Computed values

A Si atom (in C4H12N2Si; bonded to 2 N, and to 2 Ir of the surface) of reacted SiH2(NMe2)2 (split into C4H12N2Si (on Ir) and 2 × H (on Ir)) on adsorbate-free Ir(111) (coverage = 0.98/nm2) was studied in r²SCAN+rVV10 (remark: other products may be lower), where its minimum bond distance r_min(Si–N) equals 1.72 Å, its longest Si–N bond length equals 1.82 Å, its d_min(Si_ads–Ir_surf) equals 2.30 Å, its Si-Ir bond length to surface (max) equals 2.31 Å and its vertical distance above the highest heavy atom of the adsorbate-free surface equals 1.9 Å.